Computed values

1. Ti4Nb2ZnSb (Pmmm): r2SCAN+rVV10 net spin moment 0.00 μB/atom
2. Sr4InO5 (I4), (130) surface: r2SCAN (remark: on (130), with the saddle 0.02 eV below the gas) E_a(H2(g) dissociative adsorption, r2SCAN) 0 eV
3. GdIn17As6TeSe35 (P1): r2SCAN+rVV10 formation energy per atom -0.55 eV atom⁻¹
4. LaBiO2Se (Amm2): r2SCAN net spin moment 0.00 μB/atom